First-principles data

Crystal & Space group & Case & Theory & Remark & Result \\
\hline
amorphous InZnO_x (In/Zn = 1/2) & - & H atom (neighbours In at 1.92 Å (which has 5 O), In at 2.04 Å (5 O); nearest O at 2.55 and 2.70 Å) at interstitial H (charge -1; as H on metal; nearest metals In at 1.9 Å, In at 2.0 Å, Zn at 2.8 Å, In at 2.9 Å and Zn at 3.1 Å) & r²SCAN & such values missed their lab check, which had only other elements; a learned potential made the glass; usually not the lowest form at this charge; the sign means little, as η is near 1 & quadrupole coupling C_Q of ²H -0.028 MHz; field-gradient asymmetry η 0.95 \\
wurtzite GaN & P63mc & Al on Ga's site next to interstitial N, charge 0, C1 symmetry, local vibrational mode: the 3rd highest of 6, in a phonon gap & r²SCAN & its lab check passed, but had no case like this & harmonic wavenumber 472 cm-1; harmonic wavenumber (¹⁵N in place of ¹⁴N at the defect's N) 469 cm-1; harmonic wavenumber (¹⁵N in place of ¹⁴N at an N 1.37 Å from the defect's N) 468 cm-1 \\
glassy In2O3 & - & O atom (bonded to 4 In; to 3 In without the defect; 3.50 Å from the defect) at interstitial H (charge -1; as a hydroxyl; nearest metals In at 2.5 Å, In at 2.7 Å, In at 2.8 Å, In at 2.9 Å and In at 2.9 Å) & LAK on r2SCAN geometries & such values missed their lab check; a learned potential made the glass; it may ionize in a larger cell; metals trap two of the electrons, and in HSE06 such forms are almost never as stable as charge +1; includes a lasting rearrangement of the glass & quadrupole coupling C_Q of ¹⁷O -2.87 MHz \\
glassy InGaZnO4 & - & metal with a share of the trapped electrons at an O vacancy holding one H (charge -1; with two electrons trapped on metals) & HSE06 on r2SCAN geometries & such values missed their lab check, which had only other elements; a learned potential made the glass; most sites may ionize in a larger cell; some sites aren't minima in HSE06; some sites include a lasting rearrangement of the glass; most sites are probably less stable than at charge +1 & size of the quadrupole coupling C_Q of ¹¹⁵In (mean over 50 sites where that is In) 293 MHz; size of the quadrupole coupling C_Q of ¹¹⁵In (lowest of 50 sites where that is In) 83 MHz; size of the quadrupole coupling C_Q of ¹¹⁵In (highest of 50 sites where that is In) 548 MHz; scatter (1σ) of the size of the quadrupole coupling C_Q of ¹¹⁵In (over 50 sites where that is In) 105 MHz; size of the quadrupole coupling C_Q of ¹¹⁵In (mean over the 14 sites where it's bonded to 3 O) 369 MHz; size of the quadrupole coupling C_Q of ¹¹⁵In (mean over the 22 sites where it's bonded to 4 O) 268 MHz \\
hydroxylated monoclinic HfO2(-111) with 2.3 terminal and 2.3 bridging OH/nm² & - & reaction O-H* + O-Hf(OtBu)3* → (O)2Hf(OtBu)2* + tBuOH (later ligand exchange; following O-H* + Hf(OtBu)4 → O-Hf(OtBu)3* + tBuOH; the grafted Hf is bonded to two O of the surface), 1.31 nm² cell & ωB97M-V//r2SCAN+rVV10 & r2SCAN+rVV10 missed its lab check on barriers; a higher saddle may lie on the way; a lower path may exist; may be largely strain; the saddle may be that of another motion & activation barrier 1.50 eV; reverse barrier (from the adsorbed products) 0.25 eV \\
beta-Ga2O3 & - & H in an interstitial position neighboring a substitutional Ti impurity at the Ga site, charge +1, at a 6-fold site of Ga, C1 symmetry, local vibrational mode: the 2nd highest of 2, a bend or wag of H across its bond to O & HSE06 at r2SCAN's lattice & - & harmonic wavenumber 1136 cm-1 \\
zinc-blende ZnS & - & H in an interstitial position neighboring H in an interstitial position, charge 0, D2d symmetry, local vibrational mode: the highest of 4, mainly a stretch of H-H & r²SCAN & - & share of the mode's kinetic energy (on one of the defect's two H) 0.50; share of the mode's kinetic energy (on the other of the defect's two H) 0.50; angle of the motion from a ⟨100⟩ direction (for the other of the defect's two H) 1 degrees \\
amorphous indium gallium zinc oxide with an atomic ratio of In:Ga:Zn = 1:4:1 & - & Ga atom (bonded to 4 O at 1.83 to 1.92 Å), defect-free, quenched sample 3 & r2SCAN with semicore states & such values missed their lab check; a learned potential made the glass & quadrupole coupling C_Q of ⁷¹Ga 14.4 MHz \\
polar Pca2_1 Hf0.5Zr0.5O2(001) slab between the N faces of two TiN(111) electrodes shorted together & - & 8 cation planes thick, ordered alloy, rock-salt TiN strained to fit the film, abrupt single-domain model, polarization counted from cubic fluorite, with 1/2 H added for each outermost cation at its top interface, polarized toward the top interface, at the interface that the polarization points away from & r2SCAN+rVV10 & not checked against measurements; an electrode reconstructed & areal density of contacts from the film's Zr to the electrode's Ti 5.0 per nm²; shortest length of contacts from the film's Zr to the electrode's Ti 3.29 Å; mean length of contacts from the film's Zr to the electrode's Ti 3.63 Å \\
Sb adsorbed on free-standing monolayer 1T-ZrS2 & - & - & rev-vdW-DF2 & such values missed their lab check & transition level above valence band (0/-1) 1.17 eV; transition level below conduction band (0/-1) -0.03 eV; transition level relative to the vacuum level (0/-1) -5.42 eV \\
amorphous In-Ga-Zn oxide (In:Ga:Zn = 1:1:2) & - & O atom (bonded to 2 In and 2 Zn; 3.87 Å from the defect) at an O vacancy holding two H (charge +2; as one H on metal and a hydroxyl; the missing O was bonded to 2 In and 2 Zn; nearest metals Zn at 1.9 Å, In at 2.2 Å, In at 2.5 Å, Zn at 2.6 Å and Ga at 3.3 Å) & r²SCAN & such values missed their lab check; a learned potential made the glass & quadrupole coupling C_Q of ¹⁷O -2.20 MHz; field-gradient asymmetry η 0.39 \\
NH2-terminated α-cristobalite SiO2(101) at 4.9 NH2 nm⁻² & - & etch step (*O)3Si(NH2) + HF(g) + HF(g) → (*O)3SiF + HF(g) + NH3(g) (HF replacing NH2, with a second HF as the proton's relay), 1.63 nm² cell & r2SCAN+rVV10 & the surface is metastable, as it has a lower form & change in the cell's outward dipole (after the step, with any gaseous product gone, from the surface before the step) -0.38 e Å \\
InP & F-43m & S on P's site at the perfect screw dislocation, Burgers vector 1/2⟨110⟩, line along ⟨110⟩, core structure: glide set, reconstructed with a double period, one defect per 16.7 Å of line & r²SCAN & - & distance from S to its nearest atom (in the bulk, charge +1) 2.65 Å; Löwdin charge of S (in the bulk, charge +1) -0.28 e \\
(2×1) reconstruction of clean Si(001) & - & band of the Ge-Si stretch of SiH2 bonded to Cl and Ge (mixed with the motion of the slab's own bonds; one mode per cell) at the reacting site after the step SiH3Cl(g) → SiH2Cl* + H* (at the two atoms of one dimer (bare Si and bare Ge)), 2.4 nm² cell & PBEsol & not checked against measurements; the product may have lower forms & infrared intensity (per cell, field normal to the surface) 0.2 km/mol \\
O dangling bond (backed by one Al) with added H near the interface of amorphous Al2O3 on monolayer MoS2 & - & 0.3 Å into the amorphous Al2O3 from interface 2 & HISS & one site in one model; includes a wider rearrangement of the stack; a lower structure may be missing; not checked against measurements & passivation reaction energy (negative if exothermic) exchanging atoms with H2 molecules (Fermi level at mid-gap of monolayer MoS2) -1.92 eV \\
dissociation Al(C2H5)2(acac)* → Al(C2H5)2* + acac* on the Al/Ru-terminated RuAl(110) surface & - & acac: acetylacetonate & RPBE//rev-vdW-DF2 & the reactant is unbound in this method, so this means little & activation barrier from the adsorbed reactant 0.60 eV \\
OH-terminated m-ZrO2(-111) (4.5 bridging OH nm⁻²) & - & F atom (bonded to Si, and to Zr of the surface; one of 2 alike) of intact adsorbed SiF4, coverage 0.75 per nm² & r2SCAN+rVV10 & a bond of the surface opens & bond length F-Si 1.72 Å; bond length F-Zr (to the surface) 2.38 Å; height above the adsorbate-free surface's top heavy atom 0.6 Å \\
Al2Cu & I4/mcm & randomly placed Ir atoms on Cu sites, 2.9 per 100 lattice sites, or 9% of the Cu sites & PBEsol & - & typical distance from Ir to the nearest Ir 4.73 Å; typical distance from Ir to the nearest Cu 2.51 Å; typical distance from Ir to the nearest Al 2.54 Å; typical distance from Cu to the nearest Cu 2.41 Å; typical distance from Cu to the nearest Al 2.54 Å; typical distance from Al to the nearest Al 2.71 Å \\
amorphous In-Ga-Zn oxide (In:Ga:Zn = 4:1:1) & - & Zn atom (bonded to 4 O; 3.82 Å from the defect) at an O vacancy holding two H (charge +2; as one H on metal and a hydroxyl; the missing O was bonded to 3 In and 1 Zn; nearest metals In at 2.1 Å, In at 2.3 Å, Zn at 2.3 Å, In at 2.6 Å and Ga at 3.3 Å) & HSE06 on r2SCAN geometries & such values missed their lab check; a learned potential made the glass & quadrupole coupling C_Q of ⁶⁷Zn -30.2 MHz \\
2H-stacked MoSe2 (P63/mmc) in which rhenium substitutes for 4.17% of the molybdenum atoms (impurity density 6.7×10²⁰ cm⁻³) & - & bulk layered crystal, periodic array of neutral dopants, at the undoped r2SCAN+rVV10 lattice, no spin-orbit coupling & r2SCAN on r2SCAN+rVV10 geometries & not checked against measurements; the conduction band edge is ill-defined & shift on doping of the lowest level into which the conduction band edge splits -0.099 eV; spectral weight of the lowest level into which the conduction band edge splits 18 %; shift on doping of the second-lowest level into which the conduction band edge splits -0.048 eV; spectral weight of the second-lowest level into which the conduction band edge splits 64 %; shift on doping of the third-lowest level into which the conduction band edge splits 0.012 eV; spectral weight of the third-lowest level into which the conduction band edge splits 16 % \\
amorphous indium gallium zinc oxide with an atomic ratio of In:Ga:Zn = 5:1:6 & - & Zn atom (bonded to 4 O and 1 H; to 4 O without the defect; 2.16 Å from the defect) at interstitial H (charge -1; as H on metal; nearest metals Zn at 1.6 Å, Zn at 1.9 Å, In at 2.0 Å, Zn at 2.2 Å and In at 3.4 Å) & r²SCAN & not checked against measurements; a learned potential made the glass; usually not the lowest form at this charge; without the cell's charged background, about 0.2 eV higher per unit of positive charge; with the core hole its sign may differ & initial-state Zn 1s binding-energy shift (relative to its element's mean in the defect-free film) -0.22 eV; initial-state Zn 1s binding-energy shift (relative to the same atom without the defect) 0.09 eV \\
a Si dangling bond (backed by one Ge, one O and one Si) near the interface of HfO2/SiO2 on Si0.5Ge0.5(001) strained to Si & - & 0.7 Å into the Si0.5Ge0.5 from interface 1, the upper (001) face of Si0.5Ge0.5 against SiO2, total charge 0, reaction: Si• + NH3 → Si-NH2 + H & r2SCAN + transition-state theory with a kT/h prefactor & one path at one site in one model; the released atom ends up bonded, not free; not checked against measurements & log10 of the zero-point-corrected forward rate per second (at 125 °C) -19.3; log10 of the zero-point-corrected forward rate per second (at 400 °C) -5.9; log10 of the zero-point-corrected reverse rate per second (at 125 °C) -4.8; log10 of the zero-point-corrected reverse rate per second (at 400 °C) 2.7 \\
amorphous indium gallium zinc oxide with an atomic ratio of In:Ga:Zn = 1:3:2 & - & nearest metal to an H on metal at an O vacancy holding two H (charge 0) & HSE06 on r2SCAN geometries & such values missed their lab check; a learned potential made the glass & size of the quadrupole coupling C_Q of ⁶⁷Zn (mean over 4 sites where that is Zn) 20.9 MHz; size of the quadrupole coupling C_Q of ⁶⁷Zn (lowest of 4 sites where that is Zn) 9.6 MHz; size of the quadrupole coupling C_Q of ⁶⁷Zn (highest of 4 sites where that is Zn) 38.9 MHz; scatter (1σ) of the size of the quadrupole coupling C_Q of ⁶⁷Zn (over 4 sites where that is Zn) 13.2 MHz \\
clean platinum (111) surface & - & ordered monolayer of the phosphonic acid C7H9O3P (R-PO(OH)2 → RPO3H* + ½ H2, R = benzyl), 3.75 molecules per nm², 1 per cell & r2SCAN+rVV10 on rev-vdW-DF2 geometries & not checked against measurements; includes a rearrangement of the surface & reaction energy per molecule (from the uncoated surface and the gas, negative if favourable) -1.49 eV \\